V6MoFe (Pm-3), neutral V-on-Fe antisite, 32-atom cell, from the pure elements by PET-OMat-S (machine-learned potential) => ΔEf 0.68 eV
CoPtNi2 (P4mm), (110) surface, 5.5 Å film by HSEsol => magnetic moment per atom 1.12 Bohr magnetons per atom
Mn2Fe5Al (I4/mmm) by DFT (PBEsol) => volume per atom 10.8 Å³ per atom
LiFeAl2O6 (C2/m, monoclinic) by HSE06 hybrid DFT (remark: not the ground state) => largest on-site spin moment 2.849 μB
(110)-oriented Ta2AuAl surface (P4/mmm, tetragonal), 8.1 Å film by r2SCAN meta-GGA => electron work function 4.04 eV
Ba2PdGa2, (001)-oriented slab, about 11 Å thick (on the ordered crystal's own axes), with In for the outermost Ga by HSE06 hybrid DFT => calculated band gap Eg 0.00 eV
(11-20)-oriented Sc4RhInGa2 surface (R-3m, rhombohedral), 4.7 Å film by optPBE-vdW => electron work function 3.62 eV
LiAgBi2Se4 (P2/m, monoclinic), neutral point defect Ag_Bi (site 1 of 2), 32-atom cell, from the pure elements by MACE-MPA-0+D3(BJ) (machine-learned potential) => ΔEf 1.15 eV
ErFe2B2 (I4/mmm), (100) surface, 3.6 Å film by r2SCAN meta-GGA (remark: doubtful: the cell isn't fully relaxed) => electron work function 3.27 eV
(110)-oriented TaRuCoGa surface (F-43m, cubic), 4.3 Å film by HISS => near-Fermi-level density of states (DOS, window half-width ≈ 0.2 eV) 0.289 states/eV per atom, spin polarization near EF -27.55 %, largest on-site spin moment 1.623 μB
(10-10)-oriented Hf6PdGa2 surface (P-62m, hexagonal), 20.2 Å film by DFT (PBEsol) => electron work function 4.16 eV
Ti2ZnGe3, (110) film, about 8 Å thick (on the ordered crystal's own axes) by vdW-DF-cx => near-Fermi-level density of states (DOS, window half-width ≈ 0.2 eV) 0.619 states/eV per atom